Computed values

V_OH defect (one H inside an O vacancy) in a-In-Ga-Zn-O with In:Ga:Zn = 3:1:1, mean over sites by r2SCAN (remark: a learned potential made the glass; not checked against measurements; in r2SCAN it would probably ionise first at some sites) -> easiest single-hop barrier for conversion of metal-bound hydrogen to hydroxyl, charge state +1 1.08 eV, lowest Em for one H jump from metal to metal, charge +1 1.37 eV
H_O in low-density a-InGaZnO4 (5.24 g/cm³), mean over sites by DD-PBE0 (remark: a learned potential made the glass; not checked against measurements) -> easiest single-hop barrier for conversion of metal-bound hydrogen to hydroxyl, charge state +1 1.44 eV, lowest Em for one H jump from metal to metal, charge +1 1.33 eV
O vacancy with one H inside, in amorphous InGaO (cation ratio In:Ga = 1:5), mean over 9 sites with 1 In + 2 Ga around the site by HSE06 (remark: a learned potential made the glass; not checked against measurements) -> easiest single-hop barrier for conversion of metal-bound hydrogen to hydroxyl, charge state +1 1.36 eV
O vacancy in amorphous In–Zn–O with a cation ratio In:Zn of 1:1, mean over sites by DD-PBE0 (remark: a learned potential made the glass; not checked against measurements; only 8 of 28 sites gave a value; in r2SCAN it would probably ionise first at most sites; a larger cell would probably lower r2SCAN's barrier at most sites) -> minimum one-hop energy barrier for vacancy migration, charge 0 1.95 eV
H interstitial in an amorphous Ga-Zn mixed oxide (Ga:Zn = 1:2 by moles of metal), mean over 6 sites with 1 Ga + 2 Zn around the hydroxyl's O by HSE06 (remark: a learned potential made the glass; not checked against measurements) -> lowest single-hop oxygen-to-oxygen proton migration barrier, charge +1 0.52 eV
oxygen vacancy in 2:1:2 amorphous In-Ga-Zn oxide (In:Ga:Zn cation ratio), mean over sites by r2SCAN (remark: a learned potential made the glass; not checked against measurements) -> minimum one-hop energy barrier for vacancy migration, charge +2 0.57 eV
interstitial H in amorphous In-Ga-Zn-O with an In:Ga:Zn atomic ratio of 5:1:3, mean over sites by DD-PBE0 (remark: a learned potential made the glass; not checked against measurements; only 4 of 24 sites gave a value; in r2SCAN it would probably ionise first at some sites; a larger cell would probably lower r2SCAN's barrier at most sites) -> easiest single-hop barrier for conversion of metal-bound hydrogen to hydroxyl, charge state -1 0.99 eV
H interstitial in amorphous Ga2O3, mean over sites by HSE06 (relaxed in HSE06) (remark: a learned potential made the glass; not checked against measurements; in r2SCAN it would probably ionise first at some sites) -> lowest Em for one H jump from metal to metal, charge -1 0.90 eV
an O vacancy holding one H in amorphous In-Zn oxide (In:Zn = 2:1), mean over 3 sites with 3 In around the site by HSE06 (remark: a learned potential made the glass; not checked against measurements; in r2SCAN it would probably ionise first at some sites) -> lowest Em for one H jump from metal to metal, charge +1 1.38 eV
interstitial H in amorphous In-Ga-Zn-O with an In:Ga:Zn atomic ratio of 2:1:3, mean over 5 sites with 2 Zn around the site by HSE06 (remark: a learned potential made the glass; not checked against measurements; in r2SCAN it would probably ionise first at some sites) -> lowest Em for one H jump from metal to metal, charge -1 0.86 eV
O vacancy binding two H atoms in amorphous In-Ga-Zn-O (In:Ga:Zn = 1:1:2), mean over sites by HSE06 (relaxed in HSE06) (remark: a learned potential made the glass; not checked against measurements; in r2SCAN it would probably ionise first at some sites) -> lowest Em for one H jump from metal to metal, charge 0 0.91 eV, smallest single-jump barrier from two H on metal atoms to molecular H2 in the 0 charge state 1.24 eV, min. single-hop barrier (2 metal-bound H → 1 metal-bound H + OH, charge 0) 1.11 eV
O vacancy in amorphous In–Ga–O with a cation ratio In:Ga of 2:1, mean over 4 sites with 2 In + 2 Ga around the O site by HSE06 (remark: a learned potential made the glass; not checked against measurements) -> minimum one-hop energy barrier for vacancy migration, charge +2 0.52 eV
an O vacancy holding one H in amorphous In-Zn oxide (In:Zn = 1:5), mean over sites by r2SCAN (remark: a learned potential made the glass; not checked against measurements) -> lowest Em for one H jump from metal to metal, charge +1 1.22 eV
an O vacancy holding one H in amorphous Ga-Zn oxide (Ga:Zn = 1:5), mean over 4 sites with 4 Zn around the site by HSE06 (remark: a learned potential made the glass; not checked against measurements) -> lowest Em for one H jump from metal to metal, charge +1 1.43 eV
interstitial H in amorphous Ga-Zn oxide (Ga:Zn = 1:1), mean over sites by r2SCAN (remark: a learned potential made the glass; not checked against measurements) -> lowest single-hop oxygen-to-oxygen proton migration barrier, charge +1 0.70 eV
V_OH defect (one H inside an O vacancy) in a-In-Ga-Zn-O with In:Ga:Zn = 4:1:1, mean over 3 sites with 2 In + 1 Ga + 1 Zn around the site by HSE06 (remark: a learned potential made the glass; not checked against measurements; in r2SCAN it would probably ionise first at some sites) -> easiest single-hop barrier for conversion of metal-bound hydrogen to hydroxyl, charge state +1 1.30 eV